First-principles data

formula & symmetry & case & functional & remark & result \\
\hline
Ru(0001) surface with a 1/4 ML p(2×2) oxygen adlayer in hcp hollow sites & - & surface Ru atom (bonded to 9 Ru, and to C and Al of the adsorbate; 1.1 Å below the adsorbate-free surface's top heavy atom) beside intact adsorbed AlMe3, coverage 0.99 per nm² & r²SCAN ΔSCF on r²SCAN+rVV10 geometries & its lab check passed, but had no case like this; partly dissociated, with a bond stretched by over 18%; at best metastable, as a reacted form is lower & binding energy of the Ru 3d5/2 photoemission line (zero at the Fermi level, calibrated using one measured line) 279.62 eV; Ru 3d5/2 relative binding energy (substrate line set to zero) -0.37 eV; ΔBE_initial(Ru 3d5/2) vs. substrate peak -0.38 eV; relaxation contribution to the Ru 3d5/2 chemical shift with respect to the substrate peak 0.01 eV \\
H$_2$S adsorption on Si(100)-2×1 with a single F on each atom of every dimer & - & coverage 0.85 per nm², intact & r²SCAN+rVV10 & not checked against measurements & energy of adsorption, negative when adsorption is favorable -0.33 eV \\
dissociation step *CH$_3$N(CH)CCH → *CH$_3$NCCH + *CH on the (110) facet of CoAl terminated by both Al and Co & - & - & optB88-vdW//rev-vdW-DF2 & not checked against measurements & energy of reaction with all species adsorbed separately -0.15 eV \\
decomposition of adsorbed Al(CH$_3$)I to adsorbed AlI and adsorbed CH$_3$ on the Mo(321) surface & - & - & harmonic transition-state theory on r²SCAN+rVV10//rev-vdW-DF2 & the same calculation in rev-vdW-DF2 missed its lab check on barriers; no saddle, as the path falls straight to the products; a reactant or product has no intact minimum & log10 of the site-normalized backward rate constant in s⁻¹ at unit coverages, 300 °C 2.6 \\
O interstitial in amorphous In-Zn-O (In:Zn = 1:2) & - & at a site where it rests at charge 0 as a peroxide ion, with O bonded to In at 2.18 Å, In at 2.23 Å, In at 2.32 Å, and O bonded to Zn at 2.02 Å, Zn at 2.05 Å, Zn at 2.27 Å, Fermi level at the conduction band minimum, against ½O2 & HSE06 hybrid DFT & a learned potential made the glass; not checked against measurements, and a related check on crystals missed; one site in one model & formation energy of the defect in the -2 charge state -0.36 eV \\
amorphous mixed oxide of indium, gallium and zinc in the atomic proportions 2:1:1 & - & O atom (bonded to 1 In and 2 Ga at 1.85 to 2.16 Å), defect-free, quenched sample 5 & r2SCAN meta-GGA & such values missed their lab check; a learned potential made the glass; the sign means little, as η is near 1 & ¹⁷O quadrupolar coupling constant C_Q 5.17 MHz; asymmetry parameter of the nuclear quadrupole interaction 0.93 \\
ZnInGaO4 & R3m & S on O's site, ordered model, (1 Ga + 3 Zn)-coordinated O site, neutral, 1e20 defects/cm³, 300 K, relaxation-time approximation & r²SCAN + T-matrix and Boltzmann transport & this method missed its lab check; the real, disordered material conducts heat much less well & cut-off frequency below which phonon modes account for 50% of the lattice heat conduction 1.5 THz; phonon mean free path (MFP) at which cumulative κ reaches 50% of the total 260 nm \\
gas-phase dissociation SeMeCl⁻ → SeCl + CH3⁻ & - & - & ωB97M-V//ωB97X-D3(BJ) & not checked against measurements & dissociation energy (T = 0 K) 3.96 eV \\
a-Ir$_{20}$Al$_{80}$ & - & melt-quenched, atoms at rest & LDA + Kubo-Greenwood on PBEsol geometries & the same calculation in r2SCAN missed its lab check on glasses; a learned potential made the glass & residual resistivity 163 micro-ohm cm \\
gaseous AlH3(SMe2) & - & name: (dimethyl sulfide)trihydridoaluminium & ωB97M-V without VV10//ωB97X-D3(BJ) & - & dipole moment 4.76 D \\
gaseous NiFCl & - & name: chlorofluoronickel & ωB97X-D3(BJ) & - & Hirshfeld charge on Ni 0.49 e; Hirshfeld charge on F -0.29 e; Hirshfeld charge on Cl -0.20 e; Hirshfeld spin population ρ$_{spin}$(Ni) 1.67; Hirshfeld spin population ρ$_{spin}$(F) 0.16; Hirshfeld spin population ρ$_{spin}$(Cl) 0.18 \\
reaction WOCl4(g) + 5/2 Si2H6(g) → WSi2(s) + 2 SiCl2(g) + SiO(g) + 15/2 H2(g) & - & - & RPBE//rev-vdW-DF2 & this method missed its lab check, putting depositions too far uphill & electronic reaction energy ΔE$_r$ 1.19 eV; free energy change of the reaction at 200 °C, 1 bar of each gas -3.11 eV; free energy change of the reaction at 300 °C, 1 bar of each gas -3.91 eV; free energy change of the reaction at 400 °C, 1 bar of each gas -4.72 eV \\
cubic Ta & #229 & substitutional Rh on the Ta site at the maximum of the generalized stacking fault energy (GSFE) curve for 1/2[1-11] slip on the (110) plane & PBEsol on r²SCAN geometries & not checked against measurements & E$_{seg}$ at the site nearest the fault plane, negative for binding 0.202 eV; E$_{seg}$ at the most stable site near the fault, negative for binding 0.024 eV \\
the reactant complex of the gas-phase protolysis Co(tmeda)Cl2 + CH3OH → Co(tmeda)(CH3O)Cl + HCl & - & quartet; tmeda: tetramethylethylenediamine & r²SCAN-D4//ωB97X-D3(BJ) & not checked against measurements & enthalpy relative to the separated reactants at 298 K -44.8 kJ/mol \\
the gas-phase dissociative ionization e⁻ + B(PH3) → B⁺ + PH3 + 2 e⁻ & - & - & CCSD(T)//ωB97X-D3(BJ) & not checked against measurements; a ground state's spin is unsure & thermochemical threshold E$_{th}$(0 K) 8.61 eV \\
antiparallel bilayer of CdI2-type ZnCl2 on H-MoTe2 in AbA BaC stacking & - & sites lettered from the bottom, anions in capitals, strained to a common lattice & optB86b-vdW & not checked against measurements; sensitive to the choice of valence shells & van der Waals gap (distance between facing atomic planes) 3.371 angstrom \\
polar o-HfO$_2$ with 12.5% of the cations replaced by Sm and 3.12% of the O sites left vacant as compensation & - & stress-free, one quasi-random Hf28Sm4O62 cell & DFT-LDA & not checked against measurements & ⟨ε$_∞$⟩ 5.04 \\
thermal ALD of Al3Ti on Al-terminated Al3Ti(110) from TiI4, then AlH3(N(CH3)3) & - & doses: 10 Pa for 2 s then 100 Pa for 10 s, with 5 s purges & a mean-field microkinetic model on optB88-vdW//rev-vdW-DF2 (worse than guessing on published processes) & this model missed its lab check; some by-products' volatility is assumed; saturation is unsure, as dense layers rebuild the surface; the cycles deposit an excess of the co-reactant's metal; the co-reactant alone keeps depositing its own metal & net Al deposition per ALD cycle at 100 °C 430000 atoms/nm²; net Ti deposition per ALD cycle at 100 °C 0.033 atoms/nm² \\
amorphous In-Ga-Zn oxide (In:Ga:Zn = 1:3:6) & - & Zn atom (with a share of the trapped electrons; neighbours O at 1.95, 1.96 and 2.37 Å; nearest metal Zn at 2.58 Å; 3.72 Å from the defect) at an O vacancy holding one H (charge -1; as H on metal; the missing O was bonded to 2 Ga and 2 Zn; nearest metals Ga at 1.8 Å, Ga at 2.2 Å, Zn at 2.4 Å, Zn at 2.6 Å and Zn at 2.9 Å) & HSE06 on r²SCAN geometries & such values missed their lab check; a learned potential made the glass; metals trap two of the electrons, and in HSE06 such forms are almost never as stable as charge +1 & ⁶⁷Zn quadrupole coupling C_Q (eQV_zz/h) 30.2 MHz; asymmetry parameter of the nuclear quadrupole interaction 0.28 \\
gaseous SnH(OH)3 & - & name: hydridotrihydroxotin & ωB97X-D3(BJ) & - & central atom–ligand distance d(Sn–H) 1.684 angstrom; central atom–ligand distance d(Sn–O) 1.952 angstrom; angle between the Sn–H and Sn–O bonds 112 degrees; O–Sn–O interatomic angle 107 degrees \\
anatase polymorph of TiO$_2$ with substitution of 2 Ti by Y and 2 O by F in every 8 formula units & - & lowest arrangement found, stress-free, space group P-1 & HSE06 on r²SCAN+rVV10 geometries & not checked against measurements; the anatase cell is partly reconstructed & computed bandgap energy 4.07 eV \\
isolated neutral V–Xe atom pair & - & lowest electronic state found, relative to the separate atoms & scalar-relativistic CCSD(T) & not checked against measurements & interaction energy at a separation of 1.5 Å 27.27 eV; interaction energy at a separation of 1.6 Å 19.02 eV; interaction energy at a separation of 1.8 Å 9.225 eV; interaction energy at a separation of 2 Å 4.419 eV; interaction energy at a separation of 2.2 Å 2.117 eV; interaction energy at a separation of 2.4 Å 1.063 eV \\
decomposition of surface-bound CH$_3$N(CH)CH$_2$ to surface-bound CH$_3$N(CH)CH and hydrogen adatom on Ni(111) & - & - & harmonic transition-state theory on RPBE//rev-vdW-DF2 & - & base-10 logarithm of the forward reaction rate constant in s⁻¹ at 200 °C 8.9; base-10 logarithm of the forward reaction rate constant in s⁻¹ at 300 °C 9.8; base-10 logarithm of the forward reaction rate constant in s⁻¹ at 400 °C 10.4; log10 of the site-normalized backward rate constant in s⁻¹ at unit coverages, 300 °C 7.5 \\
Ru atom dissolved interstitially in amorphous Ga$_2$O$_3$ & - & charge +4, mean over cells' lowest sites & r2SCAN meta-GGA & this method missed its lab check; a learned potential made the glass & d$_{NN}$ of Ru 1.88 angstrom \\